- MgAgBi [P4/nmm]: HSE single-crystal elastic constant C33 75.79 GPa, single-crystal elastic constant C44 8.97 GPa, Poisson's ratio ν_H in the Hill approximation 0.392, longitudinal sound speed in the polycrystalline material 2.936 km s⁻¹, transverse acoustic velocity v_T in polycrystalline form 1.239 km s⁻¹, Debye temperature Θ_D from the average sound velocity 145.2 K
- W3Cu2 [No. 139]: GGA-PBEsol single-crystal elastic constant C33 366.5 GPa, single-crystal elastic constant C44 88.45 GPa, Poisson's ratio ν_H in the Hill approximation 0.344, longitudinal sound speed in the polycrystalline material 4.801 km s⁻¹, transverse acoustic velocity v_T in polycrystalline form 2.340 km s⁻¹, Debye temperature Θ_D from the average sound velocity 323.9 K
- Y2AgO2 [I4/mmm]: HSE single-crystal elastic constant C33 121.5 GPa, single-crystal elastic constant C44 20.31 GPa, Poisson's ratio ν_H in the Hill approximation 0.294, longitudinal sound speed in the polycrystalline material 4.750 km s⁻¹, transverse acoustic velocity v_T in polycrystalline form 2.567 km s⁻¹, Debye temperature Θ_D from the average sound velocity 323.5 K
- ZnNi2In [No. 194]: GGA-PBEsol single-crystal elastic constant C33 227.1 GPa, single-crystal elastic constant C44 51.77 GPa, Poisson's ratio ν_H in the Hill approximation 0.321, longitudinal sound speed in the polycrystalline material 4.933 km s⁻¹, transverse acoustic velocity v_T in polycrystalline form 2.535 km s⁻¹, Debye temperature Θ_D from the average sound velocity 351.5 K
- Ta6As5P [P-62m]: HSE single-crystal elastic constant C33 412.8 GPa, single-crystal elastic constant C44 202.4 GPa, Poisson's ratio ν_H in the Hill approximation 0.240, longitudinal sound speed in the polycrystalline material 5.436 km s⁻¹, transverse acoustic velocity v_T in polycrystalline form 3.177 km s⁻¹, Debye temperature Θ_D from the average sound velocity 408.6 K
- YScCSe [No. 164]: GGA-PBEsol single-crystal elastic constant C33 231.0 GPa, single-crystal elastic constant C44 83.21 GPa, Poisson's ratio ν_H in the Hill approximation 0.223, longitudinal sound speed in the polycrystalline material 6.405 km s⁻¹, transverse acoustic velocity v_T in polycrystalline form 3.826 km s⁻¹, Debye temperature Θ_D from the average sound velocity 483.4 K
- TaNiSi4 [No. 166]: GGA-PBEsol single-crystal elastic constant C33 337.6 GPa, single-crystal elastic constant C44 101.1 GPa, free-carrier plasma energy averaged over all directions 4.846 eV, ρ_0λ averaged over transport directions 11.90 10⁻¹⁶ Ω m², ρ_0λ within the basal plane 12.85 10⁻¹⁶ Ω m², Poisson's ratio ν_H in the Hill approximation 0.303
- PtSnTe3S [No. 156]: rVV10 single-crystal elastic constant C33 48.86 GPa, single-crystal elastic constant C44 5.73 GPa, Poisson's ratio ν_H in the Hill approximation 0.386
- V3MoRu2 [P4/mmm]: GGA-PBEsol single-crystal elastic constant C33 445.9 GPa, single-crystal elastic constant C44 99.60 GPa, free-carrier plasma energy averaged over all directions 4.045 eV, in-plane Drude plasma frequency 4.257 eV, c-axis Drude plasma frequency 3.583 eV, ρ_0λ averaged over transport directions 10.49 10⁻¹⁶ Ω m²
- Zr4PdHg [No. 123]: BEEF-vdW single-crystal elastic constant C33 113.4 GPa, single-crystal elastic constant C44 66.94 GPa, Poisson's ratio ν_H in the Hill approximation 0.348, longitudinal sound speed in the polycrystalline material 4.267 km s⁻¹, transverse acoustic velocity v_T in polycrystalline form 2.059 km s⁻¹, Debye temperature Θ_D from the average sound velocity 247.2 K
- Sc2Zr2Ag [I4/mmm]: GGA-PBEsol single-crystal elastic constant C33 109.1 GPa, single-crystal elastic constant C44 53.12 GPa, Poisson's ratio ν_H in the Hill approximation 0.318, longitudinal sound speed in the polycrystalline material 4.713 km s⁻¹, transverse acoustic velocity v_T in polycrystalline form 2.433 km s⁻¹, Debye temperature Θ_D from the average sound velocity 293.0 K
- Ta3NbTe8 [R-3m]: rVV10 single-crystal elastic constant C33 51.46 GPa, single-crystal elastic constant C44 10.19 GPa, Poisson's ratio ν_H in the Hill approximation 0.261
- MoRh6Ga [No. 123]: GGA-PBEsol single-crystal elastic constant C33 424.3 GPa, single-crystal elastic constant C44 193.7 GPa, Poisson's ratio ν_H in the Hill approximation 0.282, longitudinal sound speed in the polycrystalline material 6.223 km s⁻¹, transverse acoustic velocity v_T in polycrystalline form 3.431 km s⁻¹, Debye temperature Θ_D from the average sound velocity 475.8 K
- WV2C2Si [P63/mmc]: HSE single-crystal elastic constant C33 313.3 GPa, single-crystal elastic constant C44 180.6 GPa, Poisson's ratio ν_H in the Hill approximation 0.294, longitudinal sound speed in the polycrystalline material 7.043 km s⁻¹, transverse acoustic velocity v_T in polycrystalline form 3.805 km s⁻¹, Debye temperature Θ_D from the average sound velocity 571.1 K
- CsYIn2I6 [No. 146]: GGA-PBEsol single-crystal elastic constant C33 12.49 GPa, single-crystal elastic constant C44 4.54 GPa, highest Γ-point phonon frequency of the simulation cell 154.8 cm⁻¹, Poisson's ratio ν_H in the Hill approximation 0.428
- Nb5In [No. 123]: GGA-PBEsol single-crystal elastic constant C33 233.7 GPa, single-crystal elastic constant C44 39.87 GPa, free-carrier plasma energy averaged over all directions 4.618 eV, in-plane Drude plasma frequency 5.033 eV, c-axis Drude plasma frequency 3.651 eV, ρ_0λ averaged over transport directions 10.80 10⁻¹⁶ Ω m²
- CuZrGe [I4/mmm]: GGA-PBEsol single-crystal elastic constant C33 286.4 GPa, single-crystal elastic constant C44 73.90 GPa, ρ_0λ averaged over transport directions 18.25 10⁻¹⁶ Ω m², ρ_0λ within the basal plane 16.95 10⁻¹⁶ Ω m², Poisson's ratio ν_H in the Hill approximation 0.251, longitudinal sound speed in the polycrystalline material 5.772 km s⁻¹
- YZrCu2In2 [No. 187]: HSE single-crystal elastic constant C33 100.9 GPa, single-crystal elastic constant C44 49.43 GPa, Poisson's ratio ν_H in the Hill approximation 0.292, longitudinal sound speed in the polycrystalline material 4.389 km s⁻¹, transverse acoustic velocity v_T in polycrystalline form 2.379 km s⁻¹, Debye temperature Θ_D from the average sound velocity 288.4 K
- CaAuCuGe2 [No. 119]: GGA-PBEsol single-crystal elastic constant C33 153.9 GPa, free-carrier plasma energy averaged over all directions 5.729 eV, in-plane Drude plasma frequency 5.178 eV, c-axis Drude plasma frequency 6.697 eV, ρ_0λ averaged over transport directions 13.30 10⁻¹⁶ Ω m², ρ_0λ within the basal plane 15.89 10⁻¹⁶ Ω m²
- Ti4TaCu3 [P4/mmm]: r²SCAN single-crystal elastic constant C33 191.4 GPa, single-crystal elastic constant C44 65.22 GPa, Poisson's ratio ν_H in the Hill approximation 0.375, longitudinal sound speed in the polycrystalline material 4.965 km s⁻¹, transverse acoustic velocity v_T in polycrystalline form 2.219 km s⁻¹, Debye temperature Θ_D from the average sound velocity 301.9 K
- Ge7S5SeTe [No. 160]: GGA-PBEsol single-crystal elastic constant C33 56.84 GPa, single-crystal elastic constant C44 43.64 GPa, Poisson's ratio ν_H in the Hill approximation 0.229, longitudinal sound speed in the polycrystalline material 4.341 km s⁻¹, transverse acoustic velocity v_T in polycrystalline form 2.575 km s⁻¹, Debye temperature Θ_D from the average sound velocity 309.6 K
- NaBaBi [No. 129]: GGA-PBEsol single-crystal elastic constant C33 34.41 GPa, single-crystal elastic constant C44 14.67 GPa, Poisson's ratio ν_H in the Hill approximation 0.244, longitudinal sound speed in the polycrystalline material 2.862 km s⁻¹, transverse acoustic velocity v_T in polycrystalline form 1.665 km s⁻¹, Debye temperature Θ_D from the average sound velocity 166.5 K
- Ta4W3 [No. 191]: GGA-PBEsol single-crystal elastic constant C33 384.0 GPa, single-crystal elastic constant C44 57.28 GPa, Poisson's ratio ν_H in the Hill approximation 0.347, longitudinal sound speed in the polycrystalline material 4.518 km s⁻¹, transverse acoustic velocity v_T in polycrystalline form 2.187 km s⁻¹, Debye temperature Θ_D from the average sound velocity 282.5 K
- Ni6GeSi2 [No. 174]: GGA-PBEsol single-crystal elastic constant C33 200.2 GPa, single-crystal elastic constant C44 105.4 GPa, Poisson's ratio ν_H in the Hill approximation 0.346, longitudinal sound speed in the polycrystalline material 6.102 km s⁻¹, transverse acoustic velocity v_T in polycrystalline form 2.960 km s⁻¹, Debye temperature Θ_D from the average sound velocity 445.7 K
- RuNi3Al4 [No. 123]: GGA-PBEsol single-crystal elastic constant C33 226.9 GPa, single-crystal elastic constant C44 119.9 GPa, Poisson's ratio ν_H in the Hill approximation 0.310, longitudinal sound speed in the polycrystalline material 6.600 km s⁻¹, transverse acoustic velocity v_T in polycrystalline form 3.461 km s⁻¹, Debye temperature Θ_D from the average sound velocity 501.3 K
- Hf2Mo [No. 164]: BEEF-vdW single-crystal elastic constant C33 217.6 GPa, single-crystal elastic constant C44 44.66 GPa, Poisson's ratio ν_H in the Hill approximation 0.368, longitudinal sound speed in the polycrystalline material 3.897 km s⁻¹, transverse acoustic velocity v_T in polycrystalline form 1.779 km s⁻¹, Debye temperature Θ_D from the average sound velocity 221.1 K
- Cu2CrS4 [No. 111]: DFT-LDA single-crystal elastic constant C33 42.28 GPa, single-crystal elastic constant C44 6.06 GPa, Poisson's ratio ν_H in the Hill approximation 0.299
- Nb6CN2 [No. 162]: GGA-PBEsol single-crystal elastic constant C33 440.4 GPa, single-crystal elastic constant C44 141.1 GPa, Poisson's ratio ν_H in the Hill approximation 0.296, longitudinal sound speed in the polycrystalline material 7.313 km s⁻¹, transverse acoustic velocity v_T in polycrystalline form 3.937 km s⁻¹, Debye temperature Θ_D from the average sound velocity 551.2 K
- Rh2PdZn3 [No. 123]: HSE single-crystal elastic constant C33 236.4 GPa, single-crystal elastic constant C44 94.96 GPa, Poisson's ratio ν_H in the Hill approximation 0.309, longitudinal sound speed in the polycrystalline material 5.106 km s⁻¹, transverse acoustic velocity v_T in polycrystalline form 2.686 km s⁻¹, Debye temperature Θ_D from the average sound velocity 374.4 K
- ordered YTe0.5S0.5 [No. 194]: GGA-PBEsol single-crystal elastic constant C33 140.5 GPa, single-crystal elastic constant C44 74.68 GPa, Poisson's ratio ν_H in the Hill approximation 0.262, longitudinal sound speed in the polycrystalline material 5.019 km s⁻¹, transverse acoustic velocity v_T in polycrystalline form 2.850 km s⁻¹, Debye temperature Θ_D from the average sound velocity 327.5 K
- Ir3Si [No. 140]: GGA-PBEsol single-crystal elastic constant C33 551.7 GPa, single-crystal elastic constant C44 102.1 GPa, Poisson's ratio ν_H in the Hill approximation 0.332, longitudinal sound speed in the polycrystalline material 5.229 km s⁻¹, transverse acoustic velocity v_T in polycrystalline form 2.624 km s⁻¹, Debye temperature Θ_D from the average sound velocity 366.9 K
- Zr3Mg2 [No. 166]: GGA-PBEsol single-crystal elastic constant C33 145.3 GPa, single-crystal elastic constant C44 36.72 GPa, Poisson's ratio ν_H in the Hill approximation 0.370, longitudinal sound speed in the polycrystalline material 4.660 km s⁻¹, transverse acoustic velocity v_T in polycrystalline form 2.115 km s⁻¹, Debye temperature Θ_D from the average sound velocity 255.0 K